Calculated properties

Task: estimate the r2SCAN+rVV10 result for a single Mn adatom at an A step (with a square microfacet) of Al(111) (remark: this method missed its lab check on metal adatoms; the adatom is metastable, as it's lower once it enters or rearranges the surface).
Answer: E_ads at the step foot (vs. free atom, negative = bound) -3.102 eV

Q: What does hybrid DFT (HSE06) give for an O atom (bonded to 1 Ga at 1.85 Å and 3 Zn at 2.06 to 2.18 Å; 4.9 Å from the defect's centre; 5.9 Å into the amorphous InGaZn4O7 from the other interface) at an O vacancy (charge +2; 5.5 Å into the amorphous InGaZn4O7 from the interface) in a stack of amorphous HfO2 on an amorphous InGaZn4O7 substrate (remark: one small model of the interface; includes a wider rearrangement of the stack)?
A: The IAO-derived net atomic charge q(O) in the ground state is -1.15 e.

Task: estimate the DFT (r2SCAN) result for an O atom (bonded to 1 In and 3 Zn; 2.74 Å from the defect) at an O vacancy (charge +2; the missing O was bonded to 2 In and 2 Zn; nearest metals In at 2.2 Å, Zn at 2.2 Å, In at 2.3 Å, Zn at 2.8 Å and Zn at 3.4 Å) in amorphous In-Zn oxide (In:Zn = 1:2) (remark: such values missed their lab check; a learned potential made the glass; the sign means little, as η is near 1).
Answer: ¹⁷O quadrupole coupling C_Q (eQV_zz/h) 1.89 MHz and asymmetry parameter η of the electric field gradient tensor 0.96

Task: estimate the hybrid DFT (HSE06) result for P on C's site next to Sc on Si's site in 4H-SiC (P63mc) (4H polytype, charge +1, spin 1/2, on the quasi-cubic site of C and the quasi-cubic site of Si, about Cs symmetry, nucleus: C with 3 Si at 1.83 to 1.85 Å and 1 Sc at 2.07 Å, 3.68 Å from the atom with the most spin, mean of 2 alike) (remark: rough, as it's sensitive to the k-mesh).
Answer: smallest-magnitude principal value of the ¹³C hyperfine tensor -0.13 MHz, ¹³C hyperfine tensor eigenvalue with the second-largest absolute value -0.53 MHz, largest-magnitude principal value of the ¹³C hyperfine tensor 6.04 MHz and core contribution to A_iso(¹³C) -2.03 MHz

Q: What does HSE06-D3(BJ)//r2SCAN+rVV10 give for the reaction O-H* + Si2Cl6 → O-Si(SiCl3)Cl2* + HCl (first ligand exchange; SiCl3 = trichlorosilyl) on hydroxylated monoclinic ZrO2(-111), with 2.3 terminal OH, 2.3 bridging OH and 2.3 H2O per nm² (1.33 nm² cell) (remark: other bonds change too; the saddle covers only a later part of the step)?
A: The calculated energy gap of the thin slab including surface states at the reaction's saddle point is 5.55 eV.

Task: estimate the rev-vdW-DF2 result for N(CH3)3 release from AlH3(N(CH3)3)* on Ir(111) precovered with 6.8 Cl per nm², leaving AlH3* and N(CH3)3* (A = 1.03 nm²) (remark: this method missed its lab check on clean surfaces' barriers; only an estimate, as no saddle converged; the clean surface's value is doubtful).
Answer: transition-state energy relative to that on the clean surface, both referenced to the gas phase -0.11 eV

Task: estimate the one-shot HSE06 on r2SCAN+rVV10 orbitals and geometries result for a free-standing (0001)-cut membrane of corundum-structured Al2O3 (R-3c) comprising 7 cationic layers (indexed on a 4.8 × 4.8 × 13.0 Å cell, 2×2 cell, bare, doped with 2 N for O and 1 O vacancy per 78 Å² cell, dopants in the middle layers) (remark: not checked against measurements).
Answer: N dopant formation energy with NH3 as the source and H2O as the sink 4.467 eV per N

Q: What does HISS give for a vacancy of Zn in zinc-blende ZnS (F-43m) (net spin 0 μB at charge 0 and 1 μB at charge -1) (remark: one charge is never the lowest (negative U); one vibration describes it poorly; from an extrapolated curve; such barriers missed their lab check, and real ones can be far lower)?
A: The Eb (Marcus), electron capture, q = 0 is 0.01 eV, the classical hole trapping barrier from configuration-coordinate potential energy curves, defect charge -1 before capture is 0.54 eV and the non-radiative hole-capture barrier by Marcus theory, starting from charge state -1 is 0.13 eV.